{"formula": "IrPtCu2", "sg": "P4mm", "xc": "PBEsol", "elastic Debye temperature [K]": 336.1}
{"formula": "Al2NP", "sg": "R3m", "case": "-4.5% biaxial strain in the (0001) plane", "xc": "r²SCAN", "lowest optical phonon at the zone centre (negative if imaginary) [cm⁻¹]": 157.3}
{"formula": "GaCu3Mg4", "sg": "#123", "xc": "SevenNet-l3i5 (machine-learned potential)", "bulk modulus [GPa]": 64}
{"formula": "ordered Mg0.6Hg0.4Se0.6Te0.4", "sg": "#8", "xc": "mTASK", "mean electron effective mass [m_e]": 0.24}
{"formula": "NiO", "sg": "R-3m", "case": "-2% uniaxial strain along [1-100]", "xc": "PBEsol", "highest zone-centre vibration of the computed cell [cm⁻¹]": 431.1, "largest spin moment on one atom [μB]": 1.300, "energy relative to the unstrained cell [meV/atom]": 1.912, "uniaxial stress, positive in tension [GPa]": -3.465, "measured": "unstrained NiO (NaCl type, rhombohedrally distorted, R-3m): ordered moment 1.8 μB (for Ni)"}
{"formula": "CoRuNb2", "sg": "#123", "xc": "HISS", "calculated band gap [eV]": 0.0}
{"formula": "ordered CaGa0.5Al0.5", "sg": "#63", "xc": "r²SCAN+D3(BJ)-ATM", "volume [Å³/atom]": 24}
{"formula": "Li3TlKI5", "sg": "#8", "xc": "revPBE0", "remark": "doubtful: it includes the strain energy of another functional's geometry", "energy of mixing from K2Li3I5 and Tl2Li3I5 in the C2/m structure [meV/atom]": -0.088}
{"formula": "AuTa", "sg": "#123", "xc": "r²SCAN+rVV10", "density of states within about 0.2 eV of the Fermi level [states/eV per atom]": 0.603, "mean Fermi velocity [10⁵ m/s]": 6.783}
{"formula": "ordered HgSe0.4Te0.6", "sg": "#119", "xc": "PBEsol", "lowest optical phonon at the zone centre (negative if imaginary) [cm⁻¹]": 16.33}
{"formula": "Cs6OS2", "sg": "#164", "xc": "PBEsol+D3(BJ)", "volume [Å³/atom]": 33}
{"formula": "BiIn4Sb3", "sg": "#107", "case": "at 1 GPa", "xc": "r²SCAN", "remark": "without LO-TO splitting", "highest zone-center phonon frequency [cm-1]": 157}
{"formula": "HfWO4", "sg": "#44", "xc": "PBEsol", "remark": "doubtful", "formation energy [eV/atom]": -2.3}
{"formula": "ZnBeSe2", "sg": "#115", "case": "+2% uniaxial strain along [001]", "xc": "CHGNet 0.3.0 (machine-learned potential)", "energy relative to the unstrained cell [meV/atom]": 0.994, "uniaxial stress, positive in tension [GPa]": 0.697}
{"formula": "Zr3Mg", "sg": "#139", "xc": "r²SCAN", "volume [Å³/atom]": 23}
{"formula": "spinel zinc gallium oxide", "sg": "#227", "xc": "RPA@r²SCAN", "formation energy [eV/atom]": -2.1}
{"formula": "Al2FeY", "sg": "#63", "xc": "optB86b-vdW", "remark": "doubtful: it includes the strain energy of another functional's geometry", "formation energy [eV/atom]": -0.4}
{"formula": "PbGe3O8", "sg": "#10", "xc": "PBEsol", "formation energy [eV/atom]": -1.5}
{"formula": "ordered PbSe0.8Te0.2", "sg": "#166", "case": "+2% biaxial strain in the (0001) plane", "xc": "r²SCAN", "volume [Å³/atom]": 31}
{"formula": "ordered KSe0.5S0.5", "sg": "#186", "case": "+4.5% biaxial strain in the (0001) plane, other dimensions held", "xc": "PBEsol", "remark": "without LO-TO splitting", "highest zone-center phonon frequency [cm-1]": 354}
{"formula": "RuAg4", "sg": "R-3m", "case": "on the lattice of RuPt4", "xc": "PBEsol+DMFT", "calculated band gap [eV]": 0.0}
{"formula": "rhombohedral alite (C3S)", "case": "+1% uniaxial strain along [0001]", "xc": "r²SCAN", "remark": "without LO-TO splitting", "highest zone-center phonon frequency [cm-1]": 963}
{"formula": "Y4AgZn", "sg": "P4/mmm", "xc": "LDA", "density of states within about 0.2 eV of the Fermi level [states/eV per atom]": 1.366}
{"formula": "NiCo3GeSi3", "sg": "#146", "xc": "PBEsol", "remark": "without LO-TO splitting", "highest zone-center phonon frequency [cm-1]": 418}